Computed values

According to DFT (LDA), Ni4Co3Fe2 [C2/m] has an electronic DOS in a window of about ±0.2 eV centered on the Fermi energy of 1.083 states/eV per atom, a spin polarization around the Fermi energy of -62.15 % and a largest local magnetic moment (spin contribution) of 2.571 Bohr magnetons.

According to DFT-PBEsol, the (11-20) surface of CrAgTe2 [R-3m] (d_slab = 5.9 Å) has an electronic DOS in a window of about ±0.2 eV centered on the Fermi energy of 0.290 states/eV per atom, a spin polarization around the Fermi energy of 95.58 % and a largest local magnetic moment (spin contribution) of 3.283 Bohr magnetons.

At the DFT-HSE06 level, the (111) surface of L12 Rh3Ta [Pm-3m] (d_slab = 11.1 Å) shows an electronic DOS in a window of about ±0.2 eV centered on the Fermi energy of 0.631 states/eV per atom.

At the DFT-r2SCAN level, Al2Cu3Co2 [R3m] shows an electronic DOS in a window of about ±0.2 eV centered on the Fermi energy of 0.499 states/eV per atom, a spin polarization around the Fermi energy of -37.82 % and a largest local magnetic moment (spin contribution) of 1.999 Bohr magnetons.

At the r²SCAN+SOC level, Rh2ZnIn2 [P4/mbm] shows an electronic DOS in a window of about ±0.2 eV centered on the Fermi energy of 0.386 states/eV per atom.

According to optB88-vdW, the (11-20) surface of Ag2Ba [P6/mmm] (d_slab = 12.0 Å) has an electronic DOS in a window of about ±0.2 eV centered on the Fermi energy of 0.379 states/eV per atom.

According to GAM, InCu2LaGe [P4/nmm] has an electronic DOS in a window of about ±0.2 eV centered on the Fermi energy of 0.462 states/eV per atom.

According to DFT-HSE06, the (101) surface of PtV8 [I4/mmm] (d_slab = 11.4 Å) has an electronic DOS in a window of about ±0.2 eV centered on the Fermi energy of 0.682 states/eV per atom.

According to optPBE-vdW, Ni2RuW [I4/mmm] has an electronic DOS in a window of about ±0.2 eV centered on the Fermi energy of 1.093 states/eV per atom and a mean Fermi speed of 2.495 10⁵ m/s.

At the DFT-r2SCAN level, ZrCoPt2 [I4/mmm] shows an electronic DOS in a window of about ±0.2 eV centered on the Fermi energy of 0.405 states/eV per atom, a mean Fermi speed of 4.931 10⁵ m/s, a spin polarization around the Fermi energy of -10.56 % and a largest local magnetic moment (spin contribution) of 1.881 Bohr magnetons.

According to DFT (LDA), the (10-10) surface of D019 InTi3 [P63/mmc] (d_slab = 15.2 Å) has an electronic DOS in a window of about ±0.2 eV centered on the Fermi energy of 1.305 states/eV per atom.

According to HSE12s, the (100) surface of Al3ZnTi2 [Cmmm] (d_slab = 5.8 Å) has an electronic DOS in a window of about ±0.2 eV centered on the Fermi energy of 0.451 states/eV per atom.

At the DFT-HSE06 level, the (11-20) surface of GdBaO2 [R-3m] (d_slab = 7.1 Å) shows an electronic DOS in a window of about ±0.2 eV centered on the Fermi energy of 0.230 states/eV per atom, a spin polarization around the Fermi energy of 40.93 % and a largest local magnetic moment (spin contribution) of 7.015 Bohr magnetons.

According to WC, Ti2NbSiC4 [P3m1] has an electronic DOS in a window of about ±0.2 eV centered on the Fermi energy of 0.459 states/eV per atom.

At the DFT (LDA) level, the (001) surface of AuSn3Sb [P21/c] (17.8 Å film) (remark: doubtful) shows an electronic DOS in a window of about ±0.2 eV centered on the Fermi energy of 0.462 states/eV per atom.

At the DFT (LDA) level, the (11-20) surface of Sc2O [P-3m1] (6.4 Å film) shows an electronic DOS in a window of about ±0.2 eV centered on the Fermi energy of 1.133 states/eV per atom.

According to MVS, the (11-20) surface of Al2PAs [P-6m2] (d_slab = 10.9 Å) (remark: doubtful) has an electronic DOS in a window of about ±0.2 eV centered on the Fermi energy of 0.140 states/eV per atom.

At the HISS+SOC level, a two-dimensional (2D) nanosheet of NbSiSe [P4/nmm] (1 ML) shows an electronic DOS in a window of about ±0.2 eV centered on the Fermi energy of 0.273 states/eV per atom.

At the r²SCAN-L level, Al5Co4Ta [P4/mmm] shows an electronic DOS in a window of about ±0.2 eV centered on the Fermi energy of 0.462 states/eV per atom.

At the DFT-r2SCAN level, LaRu [P63/mmc] shows an electronic DOS in a window of about ±0.2 eV centered on the Fermi energy of 0.476 states/eV per atom and a mean Fermi speed of 6.384 10⁵ m/s.

At the DFT (LDA) level, the (101) surface of SnRu5Hf4 [P4/mmm] (d_slab = 9.5 Å) shows an electronic DOS in a window of about ±0.2 eV centered on the Fermi energy of 0.505 states/eV per atom.

At the DFT (LDA) level, Zn3Au4Y [R-3m] shows an electronic DOS in a window of about ±0.2 eV centered on the Fermi energy of 0.386 states/eV per atom.

At the DFT-r2SCAN level, Ru4GeSi3 [P4/mmm] shows an electronic DOS in a window of about ±0.2 eV centered on the Fermi energy of 0.162 states/eV per atom.

At the v2-sregTM level, the (11-20) surface of AgPt3 [R-3m] (d_slab = 6.9 Å) shows an electronic DOS in a window of about ±0.2 eV centered on the Fermi energy of 1.213 states/eV per atom.

According to DFT (LDA), the (11-20) surface of Ti4CuGaN2 [P-6m2] (4.4 Å film) has an electronic DOS in a window of about ±0.2 eV centered on the Fermi energy of 0.858 states/eV per atom.

According to BEEF-vdW, the (110) surface of Zn2AuTi [F-43m] (d_slab = 8.8 Å) has an electronic DOS in a window of about ±0.2 eV centered on the Fermi energy of 0.656 states/eV per atom.

According to LDA (VWN), the (110) surface of InZn2Mg3 [P4/mmm] (d_slab = 4.6 Å) (remark: doubtful) has an electronic DOS in a window of about ±0.2 eV centered on the Fermi energy of 0.570 states/eV per atom.

According to DFT-PBEsol, GaZn2LaGe [Imm2] has an electronic DOS in a window of about ±0.2 eV centered on the Fermi energy of 0.283 states/eV per atom.

According to vdW-DF, the (110) surface of LaCa4Se5 [I4/mmm] (d_slab = 8.9 Å) has an electronic DOS in a window of about ±0.2 eV centered on the Fermi energy of 0.199 states/eV per atom.

According to DFT-r2SCAN, Ti2CSb [P63/mmc] has an electronic DOS in a window of about ±0.2 eV centered on the Fermi energy of 0.659 states/eV per atom.

At the DFT-r2SCAN level, the (11-20) surface of AlInSc4 [P-6m2] (d_slab = 7.4 Å) shows an electronic DOS in a window of about ±0.2 eV centered on the Fermi energy of 1.193 states/eV per atom.

According to DFT-HSE06, PtRh2Ir [R-3m] has an electronic DOS in a window of about ±0.2 eV centered on the Fermi energy of 0.815 states/eV per atom and a mean Fermi speed of 6.419 10⁵ m/s.